Calculations on Mo$_{5}$Ru [P4/mmm] with r²SCAN+SOC yield a formation energy of 0.11 eV/atom.
With PBEsol, we obtain for Sc2AsPSe6Te2 [P1] a formation energy of -0.52 eV/atom.
With LDA, we obtain for Pb$_{5}$S$_{4}$Te [P3m1] (remark: doubtful: it includes the strain energy of another functional's geometry) a formation energy of -0.34 eV/atom.
Calculations on MgCd$_{2}$Hg$_{2}$Se$_{5}$ [I$\bar{4}$m2] with PBEsol yield a formation energy of -0.55 eV/atom.
Calculations on Rh$_{2}$Ni$_{2}$Mg$_{3}$In [Fmmm] with r2SCAN yield a formation energy of -0.38 eV/atom.
With PBEsol, we obtain for InGaZnO4 [Imma] a formation energy of -1.68 eV/atom.
Calculations on InGaAsP [Cc] with SCAN+rVV10 yield a formation energy of -0.35 eV/atom.
With r²SCAN+SOC, we obtain for Hf$_{2}$ZrVN$_{4}$ [P3m1] a formation energy of -1.59 eV/atom.